First-principles data

formula & space group & system & method & remark & result \\
\hline
CaMgMnGa$_2$ & P4/mmm & - & PET-OMat-S (machine-learned potential) & - & second-order elastic constant C$_{11}$ 184.3 GPa; second-order elastic constant C$_{12}$ -3.98 GPa; second-order elastic constant C$_{13}$ -5.69 GPa; second-order elastic constant C$_{33}$ 134.2 GPa; second-order elastic constant C$_{44}$ -1.42 GPa \\
MoAl2 & P6422 & - & EAM (force field) & doubtful: the cell is unstable against strain in DFT & second-order elastic constant C$_{11}$ 152.7 GPa; second-order elastic constant C$_{12}$ 100.4 GPa; second-order elastic constant C$_{13}$ 81.76 GPa; second-order elastic constant C$_{33}$ 215.9 GPa; second-order elastic constant C$_{44}$ -57.47 GPa \\
Au$_2$Sb$_3$ & P6$_3$/mmc & - & PET-OMat-S (machine-learned potential) & - & second-order elastic constant C$_{11}$ 84.72 GPa; second-order elastic constant C$_{12}$ 71.89 GPa; second-order elastic constant C$_{13}$ 74.27 GPa; second-order elastic constant C$_{33}$ 70.04 GPa; second-order elastic constant C$_{44}$ 3.53 GPa \\
KIF6 & R-3m & - & PET-MAD-S 1.6 (machine-learned potential) & - & second-order elastic constant C$_{11}$ 33.58 GPa; second-order elastic constant C$_{12}$ 11.68 GPa; second-order elastic constant C$_{13}$ 6.64 GPa; second-order elastic constant C$_{33}$ 30.87 GPa; second-order elastic constant C$_{44}$ -10.82 GPa \\
AgBr3 & R-3m & - & PBEsol & - & second-order elastic constant C$_{11}$ 28.32 GPa; second-order elastic constant C$_{12}$ 18.79 GPa; second-order elastic constant C$_{13}$ 32.99 GPa; second-order elastic constant C$_{33}$ 108.7 GPa; second-order elastic constant C$_{44}$ -2.22 GPa \\
LiTaS$_3$ & R3c & - & MACE-MPA-0 (machine-learned potential) & - & second-order elastic constant C$_{11}$ 68.24 GPa; second-order elastic constant C$_{12}$ 37.11 GPa; second-order elastic constant C$_{13}$ 27.90 GPa; second-order elastic constant C$_{33}$ 93.26 GPa; second-order elastic constant C$_{44}$ -10.88 GPa \\
Ba$_2$TlVO$_6$ & R-3 & - & PBEsol & doubtful: the cell is unstable against strain in DFT & second-order elastic constant C$_{11}$ 141.1 GPa; second-order elastic constant C$_{12}$ 182.2 GPa; second-order elastic constant C$_{13}$ 102.9 GPa; second-order elastic constant C$_{33}$ 218.2 GPa; second-order elastic constant C$_{44}$ 32.69 GPa \\
MnFeHfGa2 & I-4m2 & - & LDA & doubtful: the cell is unstable against strain in DFT & second-order elastic constant C$_{11}$ 131.8 GPa; second-order elastic constant C$_{12}$ 237.2 GPa; second-order elastic constant C$_{13}$ 127.0 GPa; second-order elastic constant C$_{33}$ 246.6 GPa; second-order elastic constant C$_{44}$ 79.33 GPa \\
BaPdO3 & P63/mmc & - & PBEsol & doubtful: the cell is unstable against strain in DFT & second-order elastic constant C$_{11}$ 144.6 GPa; second-order elastic constant C$_{12}$ 56.53 GPa; second-order elastic constant C$_{13}$ 36.91 GPa; second-order elastic constant C$_{33}$ 210.6 GPa; second-order elastic constant C$_{44}$ -17.18 GPa \\
InSnSb & I4mm & in the unit cell of InSnBi & PET-OMat-S (machine-learned potential) & - & second-order elastic constant C$_{11}$ 11.97 GPa; second-order elastic constant C$_{12}$ 21.75 GPa; second-order elastic constant C$_{13}$ 30.63 GPa; second-order elastic constant C$_{33}$ 18.54 GPa; second-order elastic constant C$_{44}$ 12.01 GPa \\
MgCrSi$_4$O$_{10}$ & P4/ncc & - & HSE06 & doubtful: the cell is unstable against strain in DFT & second-order elastic constant C$_{11}$ 231.7 GPa; second-order elastic constant C$_{12}$ 92.25 GPa; second-order elastic constant C$_{13}$ 58.60 GPa; second-order elastic constant C$_{33}$ 176.8 GPa; second-order elastic constant C$_{44}$ -3.20 GPa \\
LiAg$_2$TlSe$_2$ & P-3m1 & - & PBEsol & doubtful: the cell is unstable against strain in DFT & second-order elastic constant C$_{11}$ 74.14 GPa; second-order elastic constant C$_{12}$ 51.57 GPa; second-order elastic constant C$_{13}$ 29.59 GPa; second-order elastic constant C$_{33}$ 46.29 GPa; second-order elastic constant C$_{44}$ 5.85 GPa \\
InAl$_3$NAs$_3$ & P3m1 & - & PBEsol & doubtful: the cell is unstable against strain in DFT & second-order elastic constant C$_{11}$ 65.61 GPa; second-order elastic constant C$_{12}$ 102.5 GPa; second-order elastic constant C$_{13}$ 49.31 GPa; second-order elastic constant C$_{33}$ 161.3 GPa; second-order elastic constant C$_{44}$ 27.55 GPa \\
ZrSi5C3Ge3 & P3m1 & - & PET-MAD-S 1.6 (machine-learned potential) & - & second-order elastic constant C$_{11}$ 157.7 GPa; second-order elastic constant C$_{12}$ 71.63 GPa; second-order elastic constant C$_{13}$ 105.3 GPa; second-order elastic constant C$_{33}$ 259.6 GPa; second-order elastic constant C$_{44}$ -24.32 GPa \\
BaLa$_5$O$_8$ & I-4 & - & r2SCAN & doubtful: the cell is unstable against strain in DFT & second-order elastic constant C$_{11}$ 112.9 GPa; second-order elastic constant C$_{12}$ 103.8 GPa; second-order elastic constant C$_{13}$ 83.61 GPa; second-order elastic constant C$_{33}$ 194.4 GPa; second-order elastic constant C$_{44}$ 25.04 GPa \\
Ba2TlNbO6 & R-3 & - & r2SCAN & - & second-order elastic constant C$_{11}$ 1.39 GPa; second-order elastic constant C$_{12}$ 332.8 GPa; second-order elastic constant C$_{13}$ 95.51 GPa; second-order elastic constant C$_{33}$ 218.0 GPa; second-order elastic constant C$_{44}$ -46.44 GPa \\
NiRhTe & F-43m & - & SevenNet-l3i5 (machine-learned potential) & - & second-order elastic constant C$_{11}$ 109.5 GPa; second-order elastic constant C$_{12}$ 127.9 GPa; second-order elastic constant C$_{44}$ -62.64 GPa \\
LiAuZn$_2$Ge & I4mm & - & PET-OMat-S (machine-learned potential) & - & second-order elastic constant C$_{11}$ 37.99 GPa; second-order elastic constant C$_{12}$ 64.40 GPa; second-order elastic constant C$_{13}$ 50.73 GPa; second-order elastic constant C$_{33}$ 158.8 GPa; second-order elastic constant C$_{44}$ 12.86 GPa \\
Ca$_2$MgAg$_4$Ga$_3$ & P-4m2 & - & PET-OMat-S (machine-learned potential) & doubtful: it relaxed to a cell whose proportions differ from the given one's by over 8% & second-order elastic constant C$_{11}$ 52.21 GPa; second-order elastic constant C$_{12}$ 52.67 GPa; second-order elastic constant C$_{13}$ 49.70 GPa; second-order elastic constant C$_{33}$ 81.25 GPa; second-order elastic constant C$_{44}$ 18.19 GPa \\
CsCuBr$_2$I & I4/mmm & in the unit cell of CsAgBr$_2$I & PET-OMAD-S (machine-learned potential) & - & second-order elastic constant C$_{11}$ 25.37 GPa; second-order elastic constant C$_{12}$ 1.83 GPa; second-order elastic constant C$_{13}$ 1.37 GPa; second-order elastic constant C$_{33}$ 29.06 GPa; second-order elastic constant C$_{44}$ 4.74 GPa \\
AgBSi$_4$N$_4$ & P-43m & - & PET-OMAD-S (machine-learned potential) & doubtful: the cell is unstable against strain in DFT & second-order elastic constant C$_{11}$ 33.04 GPa; second-order elastic constant C$_{12}$ 34.33 GPa; second-order elastic constant C$_{44}$ -1.54 GPa \\
platinum dibromide (PtBr$_2$) & Pa-3 & - & PET-OMat-S (machine-learned potential) & doubtful: the cell is unstable against strain in DFT & second-order elastic constant C$_{11}$ -131.9 GPa; second-order elastic constant C$_{12}$ 168.9 GPa; second-order elastic constant C$_{44}$ -5.71 GPa \\
cuprous phosphide (Cu$_3$P) & Pm-3m & - & PBEsol & doubtful: the cell is unstable against strain in DFT & second-order elastic constant C$_{11}$ 195.6 GPa; second-order elastic constant C$_{12}$ 10.92 GPa; second-order elastic constant C$_{44}$ -5.47 GPa \\
Ba$_2$TlSbO$_6$ & R-3 & - & AM05 & doubtful: the cell is unstable against strain in DFT & second-order elastic constant C$_{11}$ 153.1 GPa; second-order elastic constant C$_{12}$ 130.2 GPa; second-order elastic constant C$_{13}$ 78.98 GPa; second-order elastic constant C$_{33}$ 195.0 GPa; second-order elastic constant C$_{44}$ 22.63 GPa \\